Simulation summary

compound	space group	functional	remark	result
LaCoGe	I4$_{1}$md	r²SCAN	not an altermagnet, but too close in energy to one to be ranked	spin polarisation of the current along its most favourable direction 0.00 %; maximum altermagnetic spin splitting 0.00 eV; average AM spin splitting 0.000 eV
Li$_{2}$Fe$_{3}$O$_{5}$	C2/m	r²SCAN+U	-	spin polarisation of the current along its most favourable direction 0.00 %; maximum altermagnetic spin splitting 0.00 eV; average AM spin splitting 0.000 eV
6H-perovskite Ba$_{3}$CuRu$_{2}$O$_{9}$	Cmcm	r²SCAN	not an altermagnet	spin polarisation of the current along its most favourable direction 0.00 %; maximum altermagnetic spin splitting 0.00 eV; average AM spin splitting 0.000 eV
CaMnO(AsO$_{4}$)	C2/c	r²SCAN	not an altermagnet	spin polarisation of the current along its most favourable direction 0.00 %; maximum altermagnetic spin splitting 0.00 eV; average AM spin splitting 0.000 eV
NiVO3	Cc	r²SCAN+U	not an altermagnet	spin polarisation of the current along its most favourable direction 0.00 %; maximum altermagnetic spin splitting 0.00 eV; average AM spin splitting 0.000 eV
GeTcO$_{4}$	P2$_{1}$/c	r²SCAN	not an altermagnet	spin polarisation of the current along its most favourable direction 0.00 %; maximum altermagnetic spin splitting 0.00 eV; average AM spin splitting 0.000 eV
RuTaO4	I41md	r²SCAN	not an altermagnet	spin polarisation of the current along its most favourable direction 0.00 %; maximum altermagnetic spin splitting 0.00 eV; average AM spin splitting 0.000 eV
SrCoAs$_{2}$O$_{7}$	P2$_{1}$/c	r²SCAN+U	not an altermagnet, but too close in energy to one to be ranked	spin polarisation of the current along its most favourable direction 0.00 %; maximum altermagnetic spin splitting 0.00 eV; average AM spin splitting 0.000 eV
Cu$_{4}$GeO$_{6}$	C222	r²SCAN+U	not an altermagnet	spin polarisation of the current along its most favourable direction 0.00 %; maximum altermagnetic spin splitting 0.00 eV; average AM spin splitting 0.000 eV
NbTcCo	Imma	r²SCAN	-	spin polarisation of the current along its most favourable direction 20 %; maximum altermagnetic spin splitting 0.99 eV; average AM spin splitting 0.187 eV; energy gain of the most stable altermagnetic configuration over the lowest non-altermagnetic one 41.4 meV per magnetic atom
NiMnO$_{3}$	Pnna	r²SCAN+U	not an altermagnet	spin polarisation of the current along its most favourable direction 0.00 %; maximum altermagnetic spin splitting 0.00 eV; average AM spin splitting 0.000 eV
Ba$_{2}$Mn$_{2}$OSe$_{2}$F$_{2}$	I4/mmm	r²SCAN	-	spin polarisation of the current along its most favourable direction 0.00 %; maximum altermagnetic spin splitting 0.00 eV; average AM spin splitting 0.000 eV; energy gain of the most stable altermagnetic configuration over the lowest non-altermagnetic one -0.3 meV per magnetic atom